A (010)-oriented surface of Au3CuGa2 (Pmmn) (10.7 Å film) was studied in AM05 (remark: doubtful: it includes the strain energy of another functional's geometry), where its E_surf equals 1.06 J/m^2.
Within r2SCAN+rVV10, a neutral Pt vacancy (5-fold site) in Y2CrPt3Si4 (P-4m2) (30-atom cell, from the pure elements) is found to have a defect formation enthalpy ΔHf of 3.00 eV.
Pb2AuI7 (P-1) was studied in PBEsol, where its elastic Debye temperature θD equals 107.7 K.
Fe3Ni (R-3m) was studied in HSE06, where its average DOS within approximately ±0.2 eV of the Fermi level equals 0.349 states/eV per atom, its degree of spin polarisation around EF equals -37.17 % and its largest atomic spin magnetic moment equals 3.065 μ_B.